* calcium triphosphide (CaP3) [C2/m]: HSE06 hybrid DFT calculated smallest direct band-gap energy E_g,dir 0.86 eV, mass per unit volume 2.72 g/cm³, energy above the lowest-energy combination of other phases 16 meV atom⁻¹
* Pr3Si2(111) [P4/mbm]: r2SCAN meta-GGA vacuum work function 3.5 eV
* alpha-germanium(II) telluride(11-20) [R3m]: r²SCAN+D4 E_surf 0.5 J/m2
* Mg3MoN4 [Pmn21]: r2SCAN meta-GGA V/N 13 A^3/atom